With r2SCAN+SOC, we obtain for Pd2InAl (P4/mmm) (remark: doubtful: it includes the strain energy of another functional's geometry) a formation energy per atom of -0.7 eV per atom.
Calculations on PdPt3P2Te6 (C2/m) with r2SCAN-L (remark: doubtful: it includes the strain energy of another functional's geometry) yield a formation energy per atom of -0.2 eV per atom.
With r2SCAN+SOC, we obtain for MgInSnBi (P4mm) (remark: doubtful: it includes the strain energy of another functional's geometry) a formation energy per atom of 0.0 eV per atom.
With rev-vdW-DF2, we obtain for a sheet of WMoTe4 (Cmm2) (1 layer) (remark: doubtful: it includes the strain energy of another functional's geometry) a formation energy per atom of 0.0 eV per atom.
With vdW-DF2, we obtain for Pd4Cu5 (I4/mmm) (remark: doubtful: it includes the strain energy of another functional's geometry) a formation energy per atom of 0.0 eV per atom.
With rev-vdW-DF2, we obtain for Ta2Au (Fmmm) (remark: doubtful: it includes the strain energy of another functional's geometry) a formation energy per atom of -0.1 eV per atom.
With optB88-vdW, we obtain for Co4Ni2Cu (P3m1) (remark: doubtful: it includes the strain energy of another functional's geometry) a formation energy per atom of 0.0 eV per atom.
Calculations on Ta3W2Mo3 (Immm) with PET-OMat-S (machine-learned potential) yield a formation energy per atom of -0.2 eV per atom.
With PBEsol, we obtain for CoNi3Cu6 (C2) a formation energy per atom of 0.0 eV per atom.
With PBEsol, we obtain for Sb4SiSe2S6 (R3m) a formation energy per atom of -0.3 eV per atom.
With PBEsol, we obtain for Pb3S2Se (P21/m) (remark: doubtful: it relaxed to a cell whose proportions differ from the given one's by over 8%) a formation energy per atom of -0.5 eV per atom.
With r2SCAN+D3(BJ)-ATM, we obtain for SrInGaO4 (Imma) a formation energy per atom of -2.2 eV per atom.
Calculations on HfWN2 (P-6) with r²SCAN yield a formation energy per atom of -1.2 eV per atom.
Calculations on Ca5S4Se (C2/m) with PBEsol yield a formation energy per atom of -2.2 eV per atom.
Calculations on Ca2Li8As3P (Pm) with PET-OMat-S (machine-learned potential) yield a formation energy per atom of -0.9 eV per atom.
Calculations on Hf2ZrN2 (R3m) with HSE06 (remark: doubtful: it includes the strain energy of another functional's geometry) yield a formation energy per atom of -1.4 eV per atom.
Calculations on Te2O3F2 (P-1) with SevenNet-0+D3(BJ) (machine-learned potential) yield a formation energy per atom of -1.5 eV per atom.
Calculations on ScZn2 (P6_3/mmc) with HSE06 (remark: doubtful: it includes the strain energy of another functional's geometry) yield a formation energy per atom of -0.3 eV per atom.
With r2SCAN+D3(BJ), we obtain for Te6AsP7 (Pm) (remark: doubtful: it includes the strain energy of another functional's geometry) a formation energy per atom of 0.2 eV per atom.
With r2SCAN+D3(BJ), we obtain for Zr3S2Te2Se2 (P1) a formation energy per atom of -1.5 eV per atom.
Calculations on Pb4SeTeS2 (Cmmm) with SevenNet-0 (machine-learned potential) yield a formation energy per atom of -0.5 eV per atom.
Calculations on β′-Mg9Si5 with r2SCAN+SOC (remark: doubtful: it includes the strain energy of another functional's geometry) yield a formation energy per atom of -0.1 eV per atom.
Calculations on LaPTe (Pnma) with LDA (remark: doubtful: it includes the strain energy of another functional's geometry) yield a formation energy per atom of -1.2 eV per atom.
With PET-OMat-S (machine-learned potential), we obtain for Ru2PdNiSiGe3 (Cm) a formation energy per atom of -0.3 eV per atom.
With PBEsol, we obtain for Ba2SnBi2 (Immm) a formation energy per atom of -0.8 eV per atom.
Calculations on Mn6Fe6Co2Ni (Cm) with RPA@r2SCAN (remark: doubtful: it includes the strain energy of another functional's geometry) yield a formation energy per atom of 0.2 eV per atom.
With LDA, we obtain for HMgOF (Pmn2_1) a formation energy per atom of -2.8 eV per atom.
With PBEsol+D3(BJ), we obtain for Cs2SrSnGeSe4 (Cm) (remark: doubtful: it includes the strain energy of another functional's geometry) a formation energy per atom of -1.2 eV per atom.
Calculations on AgBSe2 (I-42d) with PET-MAD-S 1.6+D3(BJ) (machine-learned potential) yield a formation energy per atom of -0.1 eV per atom.
With HSE06, we obtain for USeTe (Pnma) (remark: doubtful: it includes the strain energy of another functional's geometry) a formation energy per atom of -1.5 eV per atom.
With rVV10, we obtain for ZrReS4 (C2/m) a formation energy per atom of -1.0 eV per atom.
Calculations on ThCuPO (P4/nmm) with MACE-MPA-0 (machine-learned potential) yield a formation energy per atom of -2.1 eV per atom.